the gas-phase dissociative ionization e⁻ + AlFCl2 → AlFCl⁺ + Cl + 2 e⁻ was studied in B2GP-PLYP-D3(BJ)//ωB97X-D3(BJ) (remark: not checked against measurements), where its thermodynamic threshold energy at 0 K equals 13.10 eV.
Within ωB97M-V//ωB97X-D3(BJ), dissociative electron ionisation of an isolated SbO₂(OH) molecule giving neutral SbO(OH), O⁺ and 2 outgoing electrons (remark: not checked against measurements) is found to have a thermodynamic threshold energy at 0 K of 15.85 eV.
Within r²SCAN-D4//ωB97X-D3(BJ), the gas-phase ion-pair formation e⁻ + B(OMe)2 → B(OMe)⁺ + OCH3⁻ + e⁻ (remark: not checked against measurements) is found to have a thermodynamic threshold energy at 0 K of 11.06 eV.
Within r²SCAN-D4//ωB97X-D3(BJ), the gas-phase dissociative electron attachment e⁻ + SiMeBr2 → SiMeBr⁻ + Br (remark: not checked against measurements) is found to have a thermodynamic threshold energy at 0 K of 1.84 eV.
Within B2GP-PLYP-D3(BJ)//ωB97X-D3(BJ), the gas-phase dissociative ionization e⁻ + CoCl(tmeda) → CoCl + tmeda⁺ + 2 e⁻ (tmeda: tetramethylethylenediamine) (remark: not checked against measurements; the double hybrid and the other functionals disagree; spin-contaminated; an electronic state is unsure) is found to have a thermodynamic threshold energy at 0 K of 9.96 eV.
Within ωB97M-V//ωB97X-D3(BJ), the gas-phase reaction e + Ru(CO)₃(OH₂) → H₂O⁺ + Ru(CO)₃ + 2e (remark: not checked against measurements) is found to have a thermodynamic threshold energy at 0 K of 13.39 eV.
Within B2GP-PLYP-D3(BJ)//ωB97X-D3(BJ), the gas-phase dissociative ionization e⁻ + Co(EtCp)H → CoH + EtCp⁺ + 2 e⁻ (remark: not checked against measurements; spin-contaminated; an electronic state is unsure; a ground state's spin is unsure) is found to have a thermodynamic threshold energy at 0 K of 11.49 eV.
the gas-phase dissociative ionization e⁻ + BMe2(OH) → BMe2 + OH⁺ + 2 e⁻ was studied in PBE0-D3(BJ)//ωB97X-D3(BJ) (remark: not checked against measurements), where its thermodynamic threshold energy at 0 K equals 19.15 eV.